{"formula": "indium gallium antimonide In5Ga2Sb7", "sg": "F222", "case": "Sn_In (site 3 of 3), sublattice concentration 1/15", "xc": "r²SCAN", "near-Fermi-level density of states (DOS, window half-width ≈ 0.4 eV) [states/eV per atom]": 0.404}
{"formula": "ZrFeRhGa intermetallic", "sg": "F-43m", "xc": "LAK", "near-Fermi-level density of states (DOS, window half-width ≈ 0.4 eV) [states/eV per atom]": 0.155}
{"formula": "ScZrRuCo intermetallic", "sg": "P4mm", "case": "La_Sc, sublattice concentration 1/8", "xc": "r²SCAN", "near-Fermi-level density of states (DOS, window half-width ≈ 0.4 eV) [states/eV per atom]": 0.428, "spin polarisation near the Fermi level [%]": 22.43, "net magnetic moment of the simulation cell (spin only) [μB]": 4.396, "largest local magnetic moment (spin contribution) [μB]": 1.314}
{"formula": "tantalum silicide Ta3Si", "sg": "P1", "case": "Sc_Ta (4-fold site), sublattice concentration 1/24", "xc": "r2SCAN+D3(BJ)-ATM", "near-Fermi-level density of states (DOS, window half-width ≈ 0.4 eV) [states/eV per atom]": 0.607}
{"formula": "hafnium zirconium tantalum selenide HfZr2TaSe8", "sg": "P2/m", "case": "S_Se (site 3 of 4), sublattice concentration 1/16", "xc": "LDA", "near-Fermi-level density of states (DOS, window half-width ≈ 0.4 eV) [states/eV per atom]": 0.326}
{"formula": "Sr2Au4AgZn3", "sg": "C222", "case": "Ni substituting for Zn (5-fold site), 1 in 9", "xc": "GGA-PBEsol", "near-Fermi-level density of states (DOS, window half-width ≈ 0.4 eV) [states/eV per atom]": 0.419}
{"formula": "titanium aluminum antimonide Ti10Al3Sb3", "sg": "P-62m", "case": "neutral Sb_Al, supercell of 32 atoms", "xc": "HSE", "near-Fermi-level density of states (DOS, window half-width ≈ 0.4 eV) [states/eV per atom]": 0.517}
{"formula": "sodium niobium fluoride Na2NbF6", "sg": "P42/mnm", "case": "Sb_Nb, sublattice concentration 1/4", "xc": "GGA-PBEsol", "near-Fermi-level density of states (DOS, window half-width ≈ 0.4 eV) [states/eV per atom]": 0.687}
{"formula": "copper germanide CuGe", "sg": "P63/mmc", "case": "neutral Vac_Cu, supercell of 32 atoms", "xc": "r2SCAN+SOC", "near-Fermi-level density of states (DOS, window half-width ≈ 0.4 eV) [states/eV per atom]": 0.312}
{"formula": "TaNbRu5Co intermetallic", "sg": "P4/mmm", "case": "Ni_Co, sublattice concentration 1/4", "xc": "BEEF-vdW", "near-Fermi-level density of states (DOS, window half-width ≈ 0.4 eV) [states/eV per atom]": 1.087}
{"formula": "Ta3W2Mo", "sg": "P3m1", "xc": "HSE", "near-Fermi-level density of states (DOS, window half-width ≈ 0.4 eV) [states/eV per atom]": 0.636}
{"formula": "V2WNi intermetallic", "sg": "P4/mmm", "xc": "r²SCAN", "near-Fermi-level density of states (DOS, window half-width ≈ 0.4 eV) [states/eV per atom]": 1.142}
{"formula": "ScZrZn2 intermetallic", "sg": "Fm-3m", "xc": "HSE12s", "near-Fermi-level density of states (DOS, window half-width ≈ 0.4 eV) [states/eV per atom]": 0.620}
{"formula": "niobium titanium carbide NbTi2C3", "sg": "P-3m1", "case": "neutral Vac_Ti, supercell of 24 atoms", "xc": "GGA-PBEsol", "near-Fermi-level density of states (DOS, window half-width ≈ 0.4 eV) [states/eV per atom]": 0.317}
{"formula": "SnGe5", "sg": "P-4m2", "case": "P substituting for Ge (site 3 of 6), 1 in 20", "xc": "r2SCAN+rVV10", "near-Fermi-level density of states (DOS, window half-width ≈ 0.4 eV) [states/eV per atom]": 0.152}
{"formula": "RuPt4Pd3 intermetallic", "sg": "I4/mmm", "case": "neutral Vac_Pd (next to 8 Pt and 4 Ru), supercell of 32 atoms", "xc": "HSE", "near-Fermi-level density of states (DOS, window half-width ≈ 0.4 eV) [states/eV per atom]": 0.937}
{"formula": "WPO5", "sg": "C2/c", "case": "F substituting for O (site 2 of 3), 1 in 20", "xc": "r²SCAN", "near-Fermi-level density of states (DOS, window half-width ≈ 0.4 eV) [states/eV per atom]": 0.426}
{"formula": "CaZn3Ga intermetallic", "sg": "I4mm", "case": "Sn_Ga, sublattice concentration 1/5", "xc": "LDA", "near-Fermi-level density of states (DOS, window half-width ≈ 0.4 eV) [states/eV per atom]": 0.388}
{"formula": "IrSrSiGe2", "sg": "Fmm2", "xc": "LDA", "near-Fermi-level density of states (DOS, window half-width ≈ 0.4 eV) [states/eV per atom]": 0.365}
{"formula": "TiNb4C4", "sg": "I4/m", "case": "Si substituting for C, 1 in 16", "xc": "HSE", "near-Fermi-level density of states (DOS, window half-width ≈ 0.4 eV) [states/eV per atom]": 0.317}
{"formula": "silver copper gallium sulfide AgCu2GaS4", "sg": "Pmn21", "xc": "GGA-PBEsol", "near-Fermi-level density of states (DOS, window half-width ≈ 0.4 eV) [states/eV per atom]": 0.631}
{"formula": "ordered Ta0.5Nb0.5Al", "sg": "P4/mmm", "case": "Mo_Ta, sublattice concentration 1/8", "xc": "r²SCAN", "near-Fermi-level density of states (DOS, window half-width ≈ 0.4 eV) [states/eV per atom]": 0.473}
{"formula": "Pt3PdNi7", "sg": "P1", "case": "neutral Pt vacancy (site 2 of 3), 33-atom cell", "xc": "GGA-PBEsol", "near-Fermi-level density of states (DOS, window half-width ≈ 0.4 eV) [states/eV per atom]": 1.472, "spin polarisation near the Fermi level [%]": -52.94, "net magnetic moment of the simulation cell (spin only) [μB]": 18.15, "largest local magnetic moment (spin contribution) [μB]": 0.787}
{"formula": "hafnium nickel silicide Hf2Ni12Si7", "sg": "P-3", "case": "As_Si (6-fold site), sublattice concentration 1/14", "xc": "HISS", "remark": "doubtful: the average over energy may be far from the value at the Fermi level itself, and can even change the other way", "near-Fermi-level density of states (DOS, window half-width ≈ 0.4 eV) [states/eV per atom]": 0.347}